gamma-Si3N4 | HSE06 hybrid DFT | calculated electronic band gap: 4.77 eV; vs experimental value: band gap 5.05 eV (γ, spinel, direct)
Al5InP4As2 (P3m1) | r2SCAN50 | calculated electronic band gap: 3.26 eV
BiAlCdTe (R3m) | r2SCAN meta-GGA | calculated electronic band gap: 0.38 eV
GaB2As3 (P3m1) | GGA-PBEsol (remark: doubtful: the gap is so narrow that the bands may be crossed or inverted) | calculated electronic band gap: 0.02 eV
Sn2Cu (Fm-3m), in the unit cell of IrSn2 | GGA-PBEsol | calculated electronic band gap: 0.00 eV
Zn3Ta (P4/mmm) | HSEsol+SOC | calculated electronic band gap: 0.00 eV
Al2Ni (Fm-3m) | HISS | calculated electronic band gap: 0.00 eV
Sn3S5Te (P3m1), in the unit cell of Zr3S5Te | revTPSS | calculated electronic band gap: 0.00 eV
ordered In0.25Al0.75P0.5Sb0.25As0.25 (Amm2), at p = 4.5 GPa | HSE06 hybrid DFT | calculated electronic band gap: 0.42 eV
AlCuMo2 (P4/mmm) | HSE03 | calculated electronic band gap: 0.00 eV
GaMnP2O8 (C2) | r2SCAN+rVV10 | calculated electronic band gap: 2.01 eV
SnO2 (I4/m) | r2SCAN+rVV10 | calculated electronic band gap: 2.64 eV; vs experimental value: SnO2 (rutile, P42/mnm): band gap 3.7 eV
ordered In0.5Ga2.5BSb4 (R3m), -2% strain applied along the [11-20] axis | HISS | calculated electronic band gap: 0.00 eV
BeCd3S4 (P-43m) | HSE06 hybrid DFT | calculated electronic band gap: 2.79 eV
PbS (P2_1/m), at p = 1.5 GPa | SOGGA | calculated electronic band gap: 0.54 eV; vs experimental value: PbS (Fm-3m) at ambient pressure: band gap 0.41 eV (direct)
Ag2TiSb (P4/mmm) | HSE06 hybrid DFT | calculated electronic band gap: 0.00 eV